First-principles data

Hf2Te (space group C2/m), no spin by r2SCAN meta-GGA -> calculated density 11.10 g cm⁻³, energy of cohesion 5.57 eV/atom, DOS(E<sub>F</sub>) 0.414 per eV per atom
Hf<sub>4</sub>C<sub>3</sub>O (space group No. 221) by GGA-PBEsol -> bulk elastic modulus 252 GPa
Pb<sub>3</sub>Ir<sub>2</sub>Te<sub>3</sub> (space group No. 148) by HSE06 hybrid DFT -> calculated electronic band gap 0.52 eV
NiPbGe(010) surface (space group No. 63), no spin by r2SCAN meta-GGA -> surface energy per unit area 0.28 J/m^2
SnSiO4 (space group I41/amd) by r2SCAN meta-GGA -> volume 10.6 Å³ per atom
ReRh (space group Pnma), no spin by r2SCAN meta-GGA -> volume 14.1 Å³ per atom
MnCoPt<sub>2</sub> (space group No. 10) by r2SCAN meta-GGA -> bulk elastic modulus 190 GPa
SbSi<sub>6</sub>N<sub>7</sub> (space group No. 159), element: Si by r²SCAN-L -> mean silicon-29 nuclear shielding constant 352 ppm
Li<sub>2</sub>CrThN<sub>4</sub> (space group No. 121), no spin by r2SCAN meta-GGA -> formation energy -1.02 eV/atom
Y<sub>6</sub>GeV<sub>5</sub>O<sub>24</sub> (space group No. 119) by r²SCAN+U -> shear modulus 49 GPa, elastic modulus 132 GPa
RhTaO<sub>4</sub> (space group No. 60) by HSEsol -> volume 10.8 Å³ per atom
RbK2Li3Cu3(PO4)3 (space group P1) by derived from HSE06, and from the study of self-trapping (r²SCAN, with the carrier's self-interaction removed), with any spin-orbit correction -> calculated energy gap, corrected for any spin-orbit coupling, minus the depth of the self-trapped hole (STH) state measured from the VBM 1.88 eV